DFT results

Zn₇MgSSe₇ (space group Cm), neutral interstitial Mg, 32-atom host supercell, chemical potentials taken from the elemental phases by DFT-LDA (remark: doubtful: it includes the strain energy of another functional's geometry) → energy of formation 1.64 eV
Ba5Bi2P (space group P-1), neutral Bi-on-P antisite, 32-atom cell, from the pure elements by r²SCAN+SOC (remark: doubtful: it includes the strain energy of another functional's geometry) → energy of formation 0.65 eV
Zn₃PtSr₂Ge₄ (space group P4̄m2), neutral Pt-on-Ge antisite defect (site 1 of 3), 30-atom host supercell, chemical potentials taken from the elemental phases by HSE (remark: doubtful: it includes the strain energy of another functional's geometry) → energy of formation -0.99 eV
ScTeI (space group P3m1), neutral Te-on-I antisite defect, 27-atom host supercell, chemical potentials taken from the elemental phases by MACE-MPA-0+D3(BJ) (machine-learned potential) → energy of formation 1.39 eV
In₉Ag₃Ni₂Pd (space group P3m1), neutral Ni monovacancy (next to 3 Ag and 8 In), 45-atom host supercell, chemical potentials taken from the elemental phases by GGA-PBEsol → energy of formation 0.54 eV
WNb₃Ta₄ (space group P4/mmm), neutral W monovacancy, 32-atom host supercell, chemical potentials taken from the elemental phases by PET-OMat-S (machine-learned potential) → energy of formation 2.92 eV
Al₂AuPtCa (space group P4/nmm), neutral Ca-on-Au antisite defect, 30-atom host supercell, chemical potentials taken from the elemental phases by optB88-vdW (remark: doubtful: it includes the strain energy of another functional's geometry) → energy of formation 1.57 eV
Rh₆YSi₄ (space group P6̄m2), neutral Si monovacancy (9-fold site), 33-atom host supercell, chemical potentials taken from the elemental phases by HSE (remark: doubtful: it includes the strain energy of another functional's geometry) → energy of formation 5.02 eV
Zn8S3Te5 (space group Pm), neutral Zn vacancy (site 1 of 8), 32-atom cell, from the pure elements by HSE (remark: doubtful: it includes the strain energy of another functional's geometry) → energy of formation 3.15 eV
Sn₆CuAu₂Ni₃ (space group P3̄m1), neutral Cu-on-Sn antisite defect (site 2 of 3), 36-atom host supercell, chemical potentials taken from the elemental phases by r²SCAN (remark: doubtful) → energy of formation 1.24 eV
Sn₃Zr₅N (space group P6₃/mcm), neutral Zr monovacancy (17-fold site), 36-atom host supercell, chemical potentials taken from the elemental phases by HSE (remark: doubtful: it includes the strain energy of another functional's geometry) → energy of formation 3.47 eV
Ga₄Pt₂RhBa (space group R3̄m), neutral Pt monovacancy, 32-atom host supercell, chemical potentials taken from the elemental phases by MS-B86bl (remark: doubtful: it includes the strain energy of another functional's geometry) → energy of formation 2.07 eV
Bi₂SnBa₂ (space group P4/mbm), neutral Ba monovacancy, 30-atom host supercell, chemical potentials taken from the elemental phases by r²SCAN (remark: doubtful) → energy of formation 2.72 eV
Y8As4PSe3 (space group R-3m), neutral Se vacancy, 32-atom cell, from the pure elements by SevenNet-0 (machine-learned potential) → energy of formation 4.28 eV
BaPdSb2 (space group P21/m), neutral Ba vacancy, 32-atom cell, from the pure elements by HSE (remark: doubtful: it includes the strain energy of another functional's geometry) → energy of formation 3.96 eV
Zr6CoCl15 (space group Im-3m), neutral Cl vacancy (site 1 of 2), 44-atom cell, from the pure elements by MACE-MPA-0+D3(BJ) (machine-learned potential) → energy of formation 3.33 eV
Al₂WTi₄C₃ (space group R3m), neutral Ti monovacancy (site 3 of 4), 40-atom host supercell, chemical potentials taken from the elemental phases by r²SCAN+SOC (remark: doubtful: it includes the strain energy of another functional's geometry) → energy of formation 5.77 eV
Au₂RhY (space group P4/mmm), neutral Au monovacancy, 32-atom host supercell, chemical potentials taken from the elemental phases by DFT-LDA (remark: doubtful: it includes the strain energy of another functional's geometry) → energy of formation 1.91 eV
NbTaHf₂C₄ (space group R3̄m), neutral Hf monovacancy, 32-atom host supercell, chemical potentials taken from the elemental phases by HSE (remark: doubtful: it includes the strain energy of another functional's geometry) → energy of formation 6.96 eV
Ga₂ZnAgSc₄ (space group R3̄m), neutral Sc monovacancy (8-fold site), 32-atom host supercell, chemical potentials taken from the elemental phases by r²SCAN → energy of formation 1.98 eV
In₃P₂As (space group Pm), neutral interstitial In, 24-atom host supercell, chemical potentials taken from the elemental phases by HSE (remark: doubtful: it includes the strain energy of another functional's geometry) → energy of formation 4.00 eV
AuRu₂Ti₃ (space group P4/mmm), neutral Ti-on-Au antisite defect, 24-atom host supercell, chemical potentials taken from the elemental phases by GGA-PBEsol → energy of formation 0.45 eV
AlZnY₂ (space group P4/mmm), neutral Y monovacancy, 32-atom host supercell, chemical potentials taken from the elemental phases by r²SCAN+SOC (remark: doubtful: it includes the strain energy of another functional's geometry) → energy of formation 2.34 eV
AlKRbF₅ (space group Pmmm), neutral Al monovacancy, 32-atom host supercell, chemical potentials taken from the elemental phases by r²SCAN+rVV10 → energy of formation 17.96 eV
Zn₄SSeTe₂ (space group R3m), neutral S-on-Te antisite defect (site 1 of 2), 32-atom host supercell, chemical potentials taken from the elemental phases by PET-OMAD-S (machine-learned potential) → energy of formation -0.79 eV
Nb₂Ti₃CN₄ (space group I4mm), neutral N monovacancy (site 2 of 4), 50-atom host supercell, chemical potentials taken from the elemental phases by r²SCAN+D3(BJ) → energy of formation 3.20 eV
PtZr₆Ge₂ (space group P31m), neutral Zr monovacancy (4-fold site), 27-atom host supercell, chemical potentials taken from the elemental phases by optB86b-vdW (remark: doubtful: it includes the strain energy of another functional's geometry) → energy of formation 2.56 eV
SrBaSe₂O₆ (space group R3̄), neutral interstitial O, 30-atom host supercell, chemical potentials taken from the elemental phases by r²SCAN → energy of formation -1.01 eV
CuSr₂Ba₂ (space group P4/mmm), neutral Sr-on-Ba antisite defect (14-fold site), 30-atom host supercell, chemical potentials taken from the elemental phases by r²SCAN+SOC → energy of formation 0.00 eV
MoHf₃C₂Si₂ (space group P3m1), neutral Si monovacancy (next to 3 Hf and 3 Mo), 32-atom host supercell, chemical potentials taken from the elemental phases by r²SCAN+D3(BJ)+SOC (remark: doubtful: it includes the strain energy of another functional's geometry) → energy of formation 2.44 eV
ScIn2N3 (space group Immm), neutral Sc-on-In antisite, 30-atom cell, from the pure elements by r²SCAN+rVV10 (remark: doubtful: it includes the strain energy of another functional's geometry) → energy of formation -4.47 eV
BaRh2Zn2 (space group I4/mmm), neutral Rh vacancy, 25-atom cell, from the pure elements by optPBE-vdW (remark: doubtful: it includes the strain energy of another functional's geometry) → energy of formation 0.18 eV